Calculated properties

[harmonic transition-state theory on rev-vdW-DF2] CH2C(CH2)CH2O* + O* → CH2C(CH2)CHO* + OH* step on the (0001) surface of Ru (remark: this method missed its lab check on barriers): log10 k_fwd (s⁻¹ per site, unit coverages) at 200 °C = -2.6, log10 k_fwd (s⁻¹ per site, unit coverages) at 300 °C = 0.2, log10 k_fwd (s⁻¹ per site, unit coverages) at 400 °C = 2.2, log10 of the reverse rate constant in s⁻¹ at 300 °C, per site at unit coverages = 2.9
[harmonic transition-state theory on r²SCAN+rVV10//rev-vdW-DF2] the reaction HN(CH3)2* → N(CH3)2* + H* on Mo(110) (remark: the same calculation in rev-vdW-DF2 missed its lab check on barriers): log10(k1/s⁻¹), forward step, T = 200 °C = 5.7, log10(k1/s⁻¹), forward step, T = 300 °C = 7.0, log10(k1/s⁻¹), forward step, T = 400 °C = 7.9, log10 of the reverse rate constant in s⁻¹ at 300 °C, per site at unit coverages = -1.4, log10 of the reaction probability per gas-surface collision at 300 °C = 0.0
[harmonic transition-state theory on r²SCAN+rVV10//rev-vdW-DF2] dissociation of adsorbed HCOOH into adsorbed HCOO and H on Cl-precovered Rh(111) (6.0 Cl atoms per nm²), slab cell with a surface area of 1.01 nm² (remark: the same calculation in rev-vdW-DF2 missed its lab check on clean surfaces' barriers; the slab's lower magnetic state isn't used): log10(k1/s⁻¹), forward step, T = 200 °C = 8.3, log10(k1/s⁻¹), forward step, T = 300 °C = 9.2, log10(k1/s⁻¹), forward step, T = 400 °C = 9.8, log10 of the reverse rate constant in s⁻¹ at 300 °C, per site at unit coverages = 6.5